DFT results

| Compound | Symmetry | Case | Method | Remark | Energy of substitution [eV] |
|---|---|---|---|---|---|
| In3Ga3Al2As8 | Cm | Er substituting for Al (site 1 of 2), 1 in 6 | SevenNet-0 (machine-learned potential) | - | -0.79 |
| BaGaAl | P4/nmm | In substituting for Ga, 1 in 8 | GGA-PBEsol | - | 0.25 |
| monoclinic AlNbO4 | - | substitutional Zr on the Al site (Zr_Al), substitution level 1/6 | r²SCAN | - | 0.43 |
| Au5Sn | R32 | Ca substituting for Sn, 1 in 4 | r²SCAN | doubtful | -2.07 |
| Ti2AlC | R3m | substitutional Zr on the Ti site (Zr_Ti) (site 1 of 2), substitution level 1/14 | r²SCAN | - | 0.43 |
| rhombohedral TaBiBa2O6 | - | Ir incorporated on the Bi sublattice, substituted fraction x = 1/4 | PET-OMat-S (machine-learned potential) | - | 2.68 |
| Sn4PtS8Se2 | P3m1 | substitutional As on the Se site (As_Se) (next to 3 Pt), substitution level 1/6 | SCAN+rVV10 | doubtful: it includes the strain energy of another functional's geometry | 0.76 |
| ordered Ga0.625Al0.375As | R3m | substitutional Si on the Al site (Si_Al) (site 2 of 3), substitution level 1/9 | TM | doubtful: it includes the strain energy of another functional's geometry | 1.72 |
| Sr2CaAu | Cmcm | substitutional Na on the Ca site (Na_Ca), substitution level 1/6 | OFR2 | - | 0.38 |
| AgInTe2 | I-42d | Cd substituting for In, 1 in 8 | DFT-LDA | doubtful: it includes the strain energy of another functional's geometry | 0.48 |
| Pt3AgCu2Al2 | Pmmm | substitutional Pd on the Cu site (Pd_Cu), substitution level 1/8 | HSE | - | -0.43 |
| Co3Cu2Al8 | Cmmm | substitutional Fe on the Co site (Fe_Co) (8-fold site), substitution level 1/6 | GGA-PBEsol | - | 0.78 |